{"formula": "Pt3Al", "sg": "I4/mcm", "case": "W substituting for Pt (site 1 of 2), 16.7% W", "xc": "PBEsol", "density of states within about 0.4 eV of the Fermi level [states/eV per atom]": 0.837}
{"formula": "KNa2P", "sg": "Pmmn", "case": "(100) surface, 14.7 Å film", "xc": "HSE12", "ionization energy [eV]": 3.55}